Calculated properties

Crystal & Symmetry & Case & Functional & Result \\
\hline
Fe5Zn4 (1 1 0) surface & I4/mmm, #139 & - & DFT (r2SCAN) & vacuum work function 4.16 eV \\
MgAl2SiN4 & I-42m, #121 & - & hybrid DFT (HSE06) & formation energy per atom -1.34 eV atom⁻¹ \\
SbS2 & C2/m & atoms: as cut & G₀W₀@r2SCAN & computed fundamental band gap from G₀W₀ 1.64 eV \\
Ti4VSiSb2 & I4/mcm, #140 & - & DFT (r2SCAN) & maximum atomic magnetic moment μ_max 1.41 μ_B; μ_0M_s 0.00 T; unsigned degree of spin polarisation at EF 0.00 %; energy of the lowest non-ferromagnetic order relative to the ferromagnetic state -59 meV per magnetic atom \\
CaAcTl2 & Fm-3m, #225 & - & DFT (r2SCAN) & density ρ 8.67 g/cm3; E_compound − E_competing phases 2 meV per atom; cohesive energy (E_coh) 2.96 eV atom⁻¹; N(EF) 0.73 per eV per atom \\
CO2 & R-3c & - & r2SCAN+rVV10 & computed bandgap energy 7.28 eV \\
Er3CuAl3Ge2 & P-62m & - & DFT (r2SCAN) & density ρ 7.69 g/cm3; E_compound − E_competing phases -38 meV per atom; N(EF) 0.36 per eV per atom \\
Zr3NiC & Cmcm, #63 & - & DFT (r2SCAN) & bulk modulus B0 149 GPa \\
La2In & P-6m2 & (11-24) surface & DFT (r2SCAN) & surface energy per unit area 0.82 J/m² \\
Ra2As2O7 & P-1, #2 & - & hybrid DFT (HSE06) & computed minimum direct band gap 5.35 eV \\
Sc4Co3Ru & P4/mmm & - & DFT (r2SCAN) & cell volume per atom 15.8 A^3/atom \\
Gd5Ni2Bi & I4/mcm, #140 & - & DFT (r2SCAN) & cell volume per atom 26.0 A^3/atom \\
Cd3BeS4 & I-42m, #121 & - & r2SCAN+rVV10 & computed bandgap energy 2.13 eV \\
tolovkite (IrSbS) & - & - & r2SCAN+rVV10 & magnetic moment per atom 0.00 μB/atom \\
Ti4Ta2Nb5 (1 1 -2) surface & P-1, #2 & - & DFT (r2SCAN) & vacuum work function 4.41 eV \\
LaPt4Ga6 & P-6m2, #187 & - & r2SCAN+rVV10 & formation energy per atom -0.84 eV atom⁻¹ \\